Computed values

* amorphous SiO$_{2}$ film surface with an areal OH density of 4.1/nm², bis(cyclopentadienyl)ruthenium adsorbed on a full inhibitor layer of acetic acid (bound by AcOH + OH* → C2H3O2* + H2O; 3.4 per nm²), 1.45 nm² of surface per supercell: transition-state theory on ωB97M-V//r2SCAN+rVV10 (remark: not checked against measurements; one patch of a glass that a learned potential made; the slab has a lower form; with estimated vibrations) Arrhenius activation energy of molecular desorption (250 °C) 0.64 eV, log10 of the rate constant of molecular desorption in s⁻¹ (150 °C) 8.7, log10 of the rate constant of molecular desorption in s⁻¹ (250 °C) 10.1, log10 of the rate constant of molecular desorption in s⁻¹ (350 °C) 11.1